Calculated properties

## CHOH adsorbed on Mo(110) precovered with 1.1 PhMe per nm², 1.75 nm² cell
optB88-vdW//rev-vdW-DF2 results
remark: the same calculation in rev-vdW-DF2 missed its lab check on clean surfaces; an adsorbed state may be short-lived; the clean surface's cell may differ in width
ΔE_ads relative to the clean surface (positive = weaker adsorption): 0.13 eV

## CH3O adsorbate on Ru(0001) predosed with 1.3 dmpd per square nanometre, 1.59 nm² cell, dmpd: 2,4-dimethylpentadienyl
RPBE//rev-vdW-DF2 results
remark: the same calculation in rev-vdW-DF2 missed its lab check on clean surfaces; the clean surface's cell may differ in width
ΔE_ads relative to the clean surface (positive = weaker adsorption): 0.15 eV

## NH2NH on Rh(111) with 2.5 Me-amd nm⁻² preadsorbed, 1.57 nm² cell, Me-amd: N,N'-dimethylacetamidinate
rev-vdW-DF2 results
remark: this method missed its lab check on clean surfaces; the clean surface's cell may differ in width
ΔE_ads relative to the clean surface (positive = weaker adsorption): 0.27 eV

## N2H4 adsorbed on (111)-oriented iridium after prior adsorption of 1.9 C₅H₅ groups per nm², 1.61 nm² cell
rev-vdW-DF2 results
remark: this method missed its lab check on clean surfaces; the layer has a lower arrangement that the search missed; the clean surface's cell may differ in width
ΔE_ads relative to the clean surface (positive = weaker adsorption): 0.33 eV